Simulation summary

Au2Pb (space group Fd-3m) (+0.8% biaxial strain in the (001) plane) was studied in r²SCAN (remark: doubtful: the k-mesh, or the interpolation on it, may be too coarse), where its energy relative to the unstrained cell equals 0.920 meV/atom and its mean in-plane stress, positive in tension equals 0.857 GPa. Within MACE-MPA-0 (machine-learned potential), GeMg2N4Si (space group Pc) (+1.5% (010) biaxial strain) is found to have an energy relative to the unstrained cell of 5.020 meV/atom and a mean in-plane stress, positive in tension of 4.593 GPa. Ge2O6TiZr (space group R3m) (+2.4% uniaxial deformation along [0001]) was studied in SevenNet-0 (machine-learned potential), where its energy relative to the unstrained cell equals 2.093 meV/atom and its uniaxial stress, positive in tension equals 1.977 GPa. ordered Mg0.25Zn0.75O (space group P3m1) (-0.5% (0001) biaxial strain) was studied in PBE, where its energy relative to the unstrained cell equals 0.441 meV/atom and its mean in-plane stress, positive in tension equals -1.031 GPa.